First-principles data

* α-cristobalite SiO2(101) with 4.9 single silanols per nm², reaction O-AlMe(OiPr)* + H2O2 → O-Al(OMe)(OiPr)* + H2O (oxidant's insertion; following O-H* + AlMe2(OiPr) → O-AlMe(OiPr)* + CH4; the grafted Al is bonded to one O and one OH of the surface), 1.63 nm² cell: HSE06-D3(BJ)//r²SCAN+rVV10 (remark: not checked against measurements) adsorption energy before reaction (negative if bound) -0.81 eV, reaction energy (from the separated reactants to the separated products) -3.72 eV, reaction energy (from the separated reactants to the separated products, at the best site found) -3.82 eV, reaction energy (from the separated reactants to the adsorbed products, before desorption) -4.18 eV, desorption energy of the gaseous product 0.47 eV
* (101̄4) CoCl₂, ligand transfer Cl* + CF3COOH → CF3COO* + HCl, which hands CF3COO to a top Co atom (originally bonded to 5 Cl), 1.49 nm² surface cell: rev-vdW-DF2//r²SCAN+rVV10 (remark: not checked against measurements) adsorption energy before reaction (negative if bound) -0.71 eV, reaction energy (from the separated reactants to the separated products) 0.25 eV, reaction energy (from the separated reactants to the adsorbed products, before desorption) 0.06 eV, desorption energy of the gaseous product 0.19 eV, reaction energy (from the separated reactants to the separated products, in the surface's lowest form found) 0.24 eV
* 2×1 reconstructed (001) surface of 3C-SiC covered with H, reaction SiHCl(g) + H* → SiH2Cl* (insertion in a surface bond) at a surface Si atom, 1.52 nm² surface cell: rev-vdW-DF2//r²SCAN+rVV10 (remark: not checked against measurements) adsorption energy before reaction (negative if bound) -0.65 eV, reaction energy (from the separated reactants to the product) -1.97 eV
* CaF2(111), ligand transfer F* + SiHCl(CH3)2 → Cl* + SiHF(CH3)2, which hands Cl to a top Ca atom (originally bonded to 7 F), 1.52 nm² cell: r²SCAN+rVV10 (remark: not checked against measurements) adsorption energy before reaction (negative if bound) -0.42 eV, reaction energy (from the separated reactants to the separated products) -0.58 eV, reaction energy (from the separated reactants to the adsorbed products, before desorption) -1.04 eV, desorption energy of the gaseous product 0.46 eV
* Ge(111) with a monolayer of H (one on each outermost Ge atom), etch step (*Ge)GeH(OH)2 + H2O(g) → *GeH + GeH(OH)3(g) (H2O breaking the last Ge-Ge back bond), 1.25 nm² surface cell: rev-vdW-DF2//r²SCAN+rVV10 (remark: not checked against measurements) adsorption energy before reaction (negative if bound) -0.42 eV, reaction energy (from the separated reactants to the separated products) 0.34 eV, reaction energy (from the separated reactants to the adsorbed products, before desorption) 0.14 eV, desorption energy of the gaseous product 0.20 eV
* Si(111)(2×2) surface reconstructed with adatoms and rest atoms, no adsorbates, etch step NF3(g) → F (on 1 Si) + NF2 (on 1 Si) (NF3 breaking its N-F bond), 1.54 nm² surface cell: HSE06-D3(BJ)//r²SCAN+rVV10 (remark: not checked against measurements) adsorption energy before reaction (negative if bound) -0.16 eV, reaction energy (from the separated reactants to the product) -4.96 eV
* amorphous AlF3, ligand transfer F* + AlH(CH3)2 → H* + AlF(CH3)2, which hands H to a top Al atom (originally bonded to 5 F), 1.39 nm² cell: HSE06-D3(BJ)//r²SCAN+rVV10 (remark: not checked against measurements; one site of one small amorphous model) adsorption energy before reaction (negative if bound) -1.92 eV, reaction energy (from the separated reactants to the separated products) -0.17 eV, reaction energy (from the separated reactants to the adsorbed products, before desorption) -1.42 eV, desorption energy of the gaseous product 1.26 eV
* clean α-Al₂O₃(0001), etch step CF4(g) → CF2 (on 1 O) + 2 F (each on 1 Al), with the surface's O-Al formed, and O-Al parted (CF4 breaking its C-F bond), 1.37 nm² surface cell: r²SCAN+rVV10 (remark: not checked against measurements) adsorption energy before reaction (negative if bound) -0.45 eV, reaction energy (from the separated reactants to the product) -2.52 eV
* (0001) LaF₃, ligand transfer F* + AlCl3 → Cl* + AlFCl2, which hands Cl to a top La atom (originally bonded to 9 F), 1.33 nm² surface cell: ωB97M-V//r²SCAN+rVV10 (remark: not checked against measurements) adsorption energy before reaction (negative if bound) -2.31 eV, reaction energy (from the separated reactants to the separated products) -0.45 eV, reaction energy (from the separated reactants to the adsorbed products, before desorption) -2.91 eV, desorption energy of the gaseous product 2.46 eV
* β-Si₃N₄(0001) with 6.0 Si-H and 6.0 NH per nm², etch step (*N)2(*NH)SiH + HCl(g) → (*N)2(*NH)SiCl + H2(g) (HCl replacing H), 1.50 nm² surface cell: HSE06-D3(BJ)//r²SCAN+rVV10 with a CCSD(T) cluster correction (remark: not checked against measurements) adsorption energy before reaction (negative if bound) -0.25 eV, reaction energy (from the separated reactants to the separated products) -0.94 eV, reaction energy (from the separated reactants to the adsorbed products, before desorption) -1.02 eV, desorption energy of the gaseous product 0.08 eV
* hydroxylated rutile SnO₂(110) (4.7 terminal OH nm⁻², 4.7 bridging OH nm⁻²), reaction O-H* + InCp → O-In* + CpH (first ligand exchange), 1.29 nm² surface cell: RPBE//r²SCAN+rVV10 (remark: not checked against measurements; a bond of the adsorbed molecule has already changed; sensitive to the slab's thickness) adsorption energy before reaction (negative if bound) -0.56 eV
* GaN(0001) with 0.75 ML Cl (relative to top-layer Ga), etch step *GaCl + HCl(g) → *GaCl-Cl + H (on 1 N), where Cl is shared with Ga and Ga (HCl splitting its H-Cl bond), initial bond lengths at one Ga site: Ga–N 1.94, 1.95, 1.97 Å, Ga–Cl 2.17 Å, cell area 1.05 nm²: ωB97M-V//r²SCAN+rVV10 (remark: not checked against measurements; the polar slab has an unscreened field) adsorption energy before reaction (negative if bound) -0.20 eV, reaction energy (from the separated reactants to the product) 0.93 eV